DFT results

Crystal & System & Functional & Remark & Result \\
\hline
HfSiO4-on-silicon system with (001) substrate orientation & O atom (bonded to 2 Si at 1.63 to 1.66 Å with an angle of 141°; 5.4 Å into the amorphous HfSiO4 from the interface) in a stack & DFT-HSE06 & one small model of the interface & intrinsic-atomic-orbital (IAO) charge of O (ground state) -0.91 e \\
free-standing (101) slab of polar orthorhombic (Pca21) Hf0.5Zr0.5O2 with 8 cation layers & P ∥ c, alternating Hf/Zr planes, 5 H2O(ads)/37 Å² on each face & r2SCAN+rVV10 & not checked against measurements; includes the effect of the field from its faces' net charge & excess energy per surface area (mean of both faces, relative to the crystal and free H2O at 0 K) -0.672 J/m²; energy relative to the bulk monoclinic (P21/c) phase and free H2O at 0 K -154.2 meV per cation \\
the aqueous conversion of [Cr(C4H4O6)(H2O)4]⁺ (octahedral, quartet, ligand bound by 1 alcohol O and 1 carboxyl O, protonated at alcohol O and carboxyl O) to [Cr(C4H4O6)(H2O)3]⁺ (octahedral, quartet, ligand bound by 1 alcohol OH and 2 carboxyl O, protonated at alcohol O and coordinated alcohol O) & balanced by liquid water; ligand, in any protonation state: L-tartrate & LC-ωPBE-D3(BJ)/SMD//B3LYP-D4 with no outer waters & not checked against measurements & standard Gibbs energy change at 25 °C -0.9 kJ/mol \\
atomic fluorine overlayer on the molybdenum (111) surface & surface cell area 1.2 nm² & rev-vdW-DF2 & - & mean formation energy per adsorbate (0.8 per nm², against F2(g)) -4.19 eV; mean formation energy per adsorbate (2.5 per nm², against F2(g)) -4.23 eV; mean formation energy per adsorbate (5.8 per nm², against F2(g)) -4.27 eV; mean formation energy per adsorbate (8.3 per nm², against F2(g)) -4.18 eV; mean formation energy per adsorbate (11.6 per nm², against F2(g)) -3.91 eV; mean formation energy per adsorbate (14.1 per nm², against F2(g)) -3.73 eV \\
the gas-phase dissociation AlBr3(thf) → AlBr2(thf) + Br & thf: tetrahydrofuran & ωB97M-V//ωB97X-D3(BJ) & not checked against measurements & bond dissociation energy at 0 K 4.62 eV \\
interstitial O at the Σ9 (221)[1-10] symmetric tilt grain boundary in fluorite CoSi2 & solute coverage 0.79 atoms/nm² & r2SCAN + Landauer transport & this method missed its lab check on pure metals' clean boundaries; may not be converged & specific resistance added to the clean boundary's -0.1 fΩ m²; specific resistance 1.88 fΩ m²; mean electron reflection probability 60.5 %; Landauer conductance per area 0.3212 ×10¹⁵ S/m² \\
amorphous InGaZnO4 with a low mass density of 5.53 g cm⁻³ & O atom (bonded to 1 In and 3 Zn at 1.99 to 2.15 Å), no defects, quench #5 & HSE06 on r2SCAN geometries & such values missed their lab check; a learned potential made the glass & quadrupole coupling C_Q of ¹⁷O -2.73 MHz \\
vacancy-compensated Ge-doped GaN in the layered hexagonal phase, kept flat, with 18.8% Ge and 6.25% vacancies per cation site & σ = 0, single SQS configuration, Ga36Ge9N48 & r2SCAN+rVV10 & not checked against measurements & energy relative to the wurtzite phase 397.1 meV per formula unit \\